DFT results

## wurtzite aluminium nitride, Y_Al–Ti_Al center, charge 0, spin 1/2, about Cs symmetry, nucleus: Al with 4 N at 1.88 to 1.92 Å, 2.99 Å from the atom with the most spin
HSE06 results
remark: the isotropic part lacks core polarization
²⁷Al isotropic hyperfine coupling constant: 20.9 MHz
²⁷Al anisotropic hyperfine constant b (A∥ = a + 2b): 0.83 MHz

## alpha-aluminium oxide, O_i–Hf_Al center, charge 0, spin 1/2, about C1 symmetry, nucleus: Al with 6 O at 1.83 to 2.03 Å, 1.91 Å from the atom with the most spin
r2SCAN on HSE06 geometries results
remark: this charge is never the stable one; the isotropic part lacks core polarization
²⁷Al isotropic hyperfine coupling constant: -12.1 MHz
²⁷Al anisotropic hyperfine constant b (A∥ = a + 2b): 0.77 MHz